DFT results

wurtzite cadmium sulfide in No. 186, As$_\text{S}$
functional: r2SCAN+rVV10
distance between As and its nearest neighbor S in the +3 charge state: 2.32 Å
As off-site displacement, q = +3: 2.19 Å
distance between As and its nearest neighbor Cd in the 0 charge state: 2.56 Å
As off-site displacement, q = 0: 0.05 Å

2H-molybdenum disulfide in No. 194, As$_\text{Mo}$
functional: HSE06
distance between As and its nearest neighbor S in the 0 charge state: 2.39 Å
As off-site displacement, q = 0: 0.06 Å
distance between As and its nearest neighbor S in the -1 charge state: 2.37 Å
As off-site displacement, q = -1: 0.25 Å
distance between As and its nearest neighbor S in the -2 charge state: 2.44 Å
As off-site displacement, q = -2: 0.01 Å